Ge3Si (P-4m2), -1% biaxial strain in the (100) plane / DFT-PBEsol / volume 22 Å³ per atom
MgZnGeO4 (I212121), +2.4% uniaxial strain along [010] / DFT-PBE / longest distance from Mg to its first shell of neighbours 1.990 Å / mean transverse strain -0.931 %
Zn6GaAl3O12 (Cm), +1% biaxial strain in the (001) plane / DFT-r2SCAN / hole mass (harmonic mean over directions) 1.362 m_e / energy relative to the unstrained cell 1.470 meV/atom / mean in-plane stress, positive in tension 2.411 GPa
TiGe (F-43m), on the lattice of SnGe / DFT-r2SCAN / Poisson's ratio (Hill average) 0.435 / longitudinal speed of sound in a polycrystal 3.397 km/s / transverse speed of sound in a polycrystal 1.153 km/s / elastic Debye temperature 127.4 K